Task: estimate the r²SCAN+rVV10 result for the reaction N-H* + SiMe(NMe2)3 → N-SiMe(NMe2)2* + HNMe2 (SiMe(NMe2)3 = tris(dimethylamino)(methyl)silane) on amorphous Si3N4 with 4.3 NH2 and 4.3 NH per nm² (1.16 nm² cell) (remark: not checked against measurements; its edge-sharing tetrahedra may be unusually reactive; one patch of a glass that a learned potential made; the slab has a lower form).
Answer: reaction energy (from the separated reactants to the adsorbed products) -1.05 eV, reaction energy (from the separated reactants to the separated products) -0.58 eV and desorption energy of the gaseous product 0.47 eV

Task: estimate the rev-vdW-DF2 result for CH₃N(CH₃)CHC(CH₂)O(ads) → CH₃N(CH₂)CHC(CH₂)O(ads) + H(ads) on Ni-terminated δ-Ni₂Si(100) (axes b < a < c) (remark: not checked against measurements).
Answer: reaction energy (each species adsorbed separately) 0.37 eV

Task: estimate the RPBE//rev-vdW-DF2 result for the surface reaction Si₂H₆_ads + I_ads → SiH₃SiH₂_ads + HI_ads on Si-terminated TaSi₂(10-12) (remark: not checked against measurements; an adsorbate has partly split; the surface itself rearranges).
Answer: reaction energy (each species adsorbed separately) 0.91 eV

Q: What does RPBE//rev-vdW-DF2 give for the conversion of adsorbed CH₃CH₂C(O)CHCHCHC and adsorbed oxygen into adsorbed CH₃CH₂C(O)CHCCHC and adsorbed OH on Ru(0001) (remark: not checked against measurements)?
A: The reaction energy (each species adsorbed separately) is 0.49 eV.

Task: estimate the HSE06-D3(BJ)//r²SCAN+rVV10 result for the reaction C2H3O2* + H2 → AcOH + H* at a full inhibitor layer of acetic acid (bound by AcOH + OH* → C2H3O2* + H2O; 5.7 per nm²) on wurtzite CoO(0001) with 5.7 bridging OH per nm² (a model of cobalt's native oxide) (1.40 nm² cell) (remark: r2SCAN+rVV10 missed its lab check on layers' densities and losses).
Answer: reaction energy (from the separated reactants to the adsorbed products) 0.57 eV, reaction energy (from the separated reactants to the separated products) 2.03 eV and desorption energy of the gaseous product 1.46 eV

Task: estimate the rev-vdW-DF2//r²SCAN+rVV10 result for the reaction MoO2Cl2 → MoO2Cl* + Cl* at a full inhibitor layer of benzaldehyde (bound by benzaldehyde → C7H5O* + ½ H2; 2.0 per nm²), less one molecule per cell, on bare Mo(110) surface (1.54 nm² of surface per supercell) (remark: not checked against measurements).
Answer: reaction energy (from the separated reactants to the adsorbed products) -4.48 eV

Task: estimate the rev-vdW-DF2 result for Al(C₂H₅)* + H* → C₂H₆* + Al* on Al₃Ta(110) (Al termination) (remark: this method puts whole depositions too far uphill).
Answer: reaction energy (each species adsorbed separately) -0.65 eV

Task: estimate the optB88-vdW//r²SCAN+rVV10 result for the reaction PH2(tBu) → C4H10P* + H* (by P-H scission, with the H going to the surface's O; PH2(tBu) = (tert-butyl)phosphine) on amorphous HfO₂ with 6.7 OH/nm² (1.19 nm² of surface per supercell) (remark: not checked against measurements; one patch of a glass that a learned potential made; other bonds change too).
Answer: reaction energy (from the separated reactants to the adsorbed products, with the surface annealed) -0.17 eV